HfZrO4 [Cmmm], +2.25% shear strain between [100] and [001] / HSE06+BSE / binding energy Eb of the lowest-energy direct exciton 0.447 eV / n(589 nm) with excitonic effects 2.214
FeHf4Zn [P4/mmm, tetragonal] / HSE06 / density of states within about 0.2 eV of the Fermi energy 0.455 states/eV per atom
HfSe2Te6Ti2Zr [Pm, monoclinic] / r2SCAN+rVV10 (remark: doubtful: it includes the strain energy of another functional's geometry) / heat of formation -1.03 eV/atom
Ba3GeO5 [P-43m, cubic] / LDA / computed E_gap 2.26 eV